{"compound": "orthorhombic Sc4O4Se3", "space_group": "Amm2", "system": "electron carriers", "method": "r²SCAN + spin-orbit coupling", "remark": "The undoped crystal's own electrons and holes change the coefficient by 10 μV/K or more up to 10¹⁸ per cm³ at 900 K, and the second set's often at heavier doping and lower temperature too. Those values hang on the gap, and on giving electrons and holes the same relaxation time. r2SCAN usually makes a gap too narrow. HSE06 gives these bands a gap of 1.39 eV", "thermoelectric power at 600 K and a carrier density of 1e+18 cm⁻³ [μV K⁻¹]": -594, "thermoelectric power at 600 K and a carrier density of 1e+19 cm⁻³ [μV K⁻¹]": -396, "thermoelectric power at 600 K and a carrier density of 1e+20 cm⁻³ [μV K⁻¹]": -199, "thermoelectric power at 600 K and a carrier density of 1e+21 cm⁻³ [μV K⁻¹]": -37}
{"compound": "monoclinic AuNb(PO4)2", "space_group": "C2/m", "system": "electron carriers", "method": "HSE06 + spin-orbit coupling", "thermoelectric power at 600 K and a carrier density of 1e+18 cm⁻³ [μV K⁻¹]": -677, "thermoelectric power at 600 K and a carrier density of 1e+19 cm⁻³ [μV K⁻¹]": -479, "thermoelectric power at 600 K and a carrier density of 1e+20 cm⁻³ [μV K⁻¹]": -287, "thermoelectric power at 600 K and a carrier density of 1e+21 cm⁻³ [μV K⁻¹]": -145}
{"compound": "tetragonal Cd4BeSe5", "space_group": "I-4", "system": "electron carriers", "method": "HSE06 + spin-orbit coupling", "thermoelectric power at 600 K and a carrier density of 1e+18 cm⁻³ [μV K⁻¹]": -332, "thermoelectric power at 600 K and a carrier density of 1e+19 cm⁻³ [μV K⁻¹]": -153, "thermoelectric power at 600 K and a carrier density of 1e+20 cm⁻³ [μV K⁻¹]": -46}
{"compound": "monoclinic NaSi (sodium silicide)", "space_group": "C2/c", "system": "electron carriers", "method": "r²SCAN + spin-orbit coupling", "thermoelectric power at 600 K and a carrier density of 1e+18 cm⁻³ [μV K⁻¹]": -654, "thermoelectric power at 600 K and a carrier density of 1e+19 cm⁻³ [μV K⁻¹]": -458, "thermoelectric power at 600 K and a carrier density of 1e+20 cm⁻³ [μV K⁻¹]": -270, "thermoelectric power at 600 K and a carrier density of 1e+21 cm⁻³ [μV K⁻¹]": -111}
{"compound": "LaCuSi", "space_group": "P63/mmc", "system": "electrons", "method": "HSE06 + spin-orbit coupling", "thermoelectric power at 600 K and a carrier density of 1e+18 cm⁻³ [μV K⁻¹]": -25, "thermoelectric power at 600 K and a carrier density of 1e+19 cm⁻³ [μV K⁻¹]": -25, "thermoelectric power at 600 K and a carrier density of 1e+20 cm⁻³ [μV K⁻¹]": -25, "thermoelectric power at 600 K and a carrier density of 1e+21 cm⁻³ [μV K⁻¹]": -26}
{"compound": "Cu3AuS2", "space_group": "P1", "system": "electrons", "method": "r²SCAN + spin-orbit coupling", "remark": "The undoped crystal's own electrons and holes change the coefficient by 10 μV/K or more up to 10¹⁸ per cm³ at 600 K and up to 10¹⁹ at 900 K, and the second set's often at heavier doping and lower temperature too. Those values hang on the gap, and on giving electrons and holes the same relaxation time. r2SCAN usually makes a gap too narrow. HSE06 gives these bands a gap of 1.12 eV", "thermoelectric power at 600 K and a carrier density of 1e+18 cm⁻³ [μV K⁻¹]": -455, "thermoelectric power at 600 K and a carrier density of 1e+19 cm⁻³ [μV K⁻¹]": -354, "thermoelectric power at 600 K and a carrier density of 1e+20 cm⁻³ [μV K⁻¹]": -176, "thermoelectric power at 600 K and a carrier density of 1e+21 cm⁻³ [μV K⁻¹]": -54}
{"compound": "Na2Si2O5", "space_group": "P21/c", "system": "holes", "method": "r²SCAN + spin-orbit coupling", "remark": "The holes are so heavy that they may hop rather than move in bands, which the calculation assumes", "thermoelectric power at 600 K and a carrier density of 1e+18 cm⁻³ [μV K⁻¹]": 841, "thermoelectric power at 600 K and a carrier density of 1e+19 cm⁻³ [μV K⁻¹]": 643, "thermoelectric power at 600 K and a carrier density of 1e+20 cm⁻³ [μV K⁻¹]": 444, "thermoelectric power at 600 K and a carrier density of 1e+21 cm⁻³ [μV K⁻¹]": 245}
{"compound": "BaTa2O6", "space_group": "Pmma", "system": "electrons", "method": "r²SCAN + spin-orbit coupling", "thermoelectric power at 600 K and a carrier density of 1e+18 cm⁻³ [μV K⁻¹]": -623, "thermoelectric power at 600 K and a carrier density of 1e+19 cm⁻³ [μV K⁻¹]": -425, "thermoelectric power at 600 K and a carrier density of 1e+20 cm⁻³ [μV K⁻¹]": -230, "thermoelectric power at 600 K and a carrier density of 1e+21 cm⁻³ [μV K⁻¹]": -68}
{"compound": "AgScS2", "space_group": "P-3m1", "system": "holes", "method": "r²SCAN + spin-orbit coupling", "remark": "The undoped crystal's own electrons and holes change the coefficient by 10 μV/K or more up to 10¹⁸ per cm³ at 900 K, and the second set's often at heavier doping and lower temperature too. Those values hang on the gap, and on giving electrons and holes the same relaxation time. r2SCAN usually makes a gap too narrow. HSE06 gives these bands a gap of 1.91 eV", "thermoelectric power at 600 K and a carrier density of 1e+18 cm⁻³ [μV K⁻¹]": 716, "thermoelectric power at 600 K and a carrier density of 1e+19 cm⁻³ [μV K⁻¹]": 518, "thermoelectric power at 600 K and a carrier density of 1e+20 cm⁻³ [μV K⁻¹]": 329, "thermoelectric power at 600 K and a carrier density of 1e+21 cm⁻³ [μV K⁻¹]": 157}
{"compound": "tetragonal ScZrTaO6", "space_group": "P42nm", "system": "mobile holes (h⁺)", "method": "HSE06 + spin-orbit coupling", "thermoelectric power at 600 K and a carrier density of 1e+18 cm⁻³ [μV K⁻¹]": 664, "thermoelectric power at 600 K and a carrier density of 1e+19 cm⁻³ [μV K⁻¹]": 466, "thermoelectric power at 600 K and a carrier density of 1e+20 cm⁻³ [μV K⁻¹]": 271, "thermoelectric power at 600 K and a carrier density of 1e+21 cm⁻³ [μV K⁻¹]": 103}
{"compound": "monoclinic Cu2Ga2Te3S", "space_group": "C2", "system": "electron carriers", "method": "HSE06 + spin-orbit coupling", "thermoelectric power at 600 K and a carrier density of 1e+18 cm⁻³ [μV K⁻¹]": -434, "thermoelectric power at 600 K and a carrier density of 1e+19 cm⁻³ [μV K⁻¹]": -259, "thermoelectric power at 600 K and a carrier density of 1e+20 cm⁻³ [μV K⁻¹]": -133, "thermoelectric power at 600 K and a carrier density of 1e+21 cm⁻³ [μV K⁻¹]": -66}
{"compound": "monoclinic La2SiO4(CN2)", "space_group": "P21/c", "system": "electron carriers", "method": "r²SCAN + spin-orbit coupling", "remark": "The electrons are so heavy that they may hop rather than move in bands, which the calculation assumes", "thermoelectric power at 600 K and a carrier density of 1e+18 cm⁻³ [μV K⁻¹]": -840, "thermoelectric power at 600 K and a carrier density of 1e+19 cm⁻³ [μV K⁻¹]": -642, "thermoelectric power at 600 K and a carrier density of 1e+20 cm⁻³ [μV K⁻¹]": -444, "thermoelectric power at 600 K and a carrier density of 1e+21 cm⁻³ [μV K⁻¹]": -245}
{"compound": "Nb4AlC3 MAX phase", "system": "electron carriers", "method": "HSE06 + spin-orbit coupling", "thermoelectric power at 600 K and a carrier density of 1e+18 cm⁻³ [μV K⁻¹]": -26, "thermoelectric power at 600 K and a carrier density of 1e+19 cm⁻³ [μV K⁻¹]": -26, "thermoelectric power at 600 K and a carrier density of 1e+20 cm⁻³ [μV K⁻¹]": -26, "thermoelectric power at 600 K and a carrier density of 1e+21 cm⁻³ [μV K⁻¹]": -27}
{"compound": "Na3POS3", "space_group": "Cmc21", "system": "electrons", "method": "HSE06 + spin-orbit coupling", "thermoelectric power at 600 K and a carrier density of 1e+18 cm⁻³ [μV K⁻¹]": -532, "thermoelectric power at 600 K and a carrier density of 1e+19 cm⁻³ [μV K⁻¹]": -336, "thermoelectric power at 600 K and a carrier density of 1e+20 cm⁻³ [μV K⁻¹]": -162, "thermoelectric power at 600 K and a carrier density of 1e+21 cm⁻³ [μV K⁻¹]": -75}
{"compound": "orthorhombic Zn2VN3", "space_group": "Cmc21", "system": "mobile holes (h⁺)", "method": "r²SCAN + spin-orbit coupling", "thermoelectric power at 600 K and a carrier density of 1e+18 cm⁻³ [μV K⁻¹]": 684, "thermoelectric power at 600 K and a carrier density of 1e+19 cm⁻³ [μV K⁻¹]": 486, "thermoelectric power at 600 K and a carrier density of 1e+20 cm⁻³ [μV K⁻¹]": 291, "thermoelectric power at 600 K and a carrier density of 1e+21 cm⁻³ [μV K⁻¹]": 122}
{"compound": "rhombohedral ZrS2 (zirconium disulfide)", "space_group": "R-3m", "system": "electron carriers", "method": "r²SCAN + spin-orbit coupling", "remark": "The undoped crystal's own electrons and holes change the coefficient by 10 μV/K or more up to 10¹⁸ per cm³ at 900 K, and the second set's often at heavier doping and lower temperature too. Those values hang on the gap, and on giving electrons and holes the same relaxation time. r2SCAN usually makes a gap too narrow. HSE06 gives these bands a gap of 1.62 eV", "thermoelectric power at 600 K and a carrier density of 1e+18 cm⁻³ [μV K⁻¹]": -662, "thermoelectric power at 600 K and a carrier density of 1e+19 cm⁻³ [μV K⁻¹]": -464, "thermoelectric power at 600 K and a carrier density of 1e+20 cm⁻³ [μV K⁻¹]": -270, "thermoelectric power at 600 K and a carrier density of 1e+21 cm⁻³ [μV K⁻¹]": -106}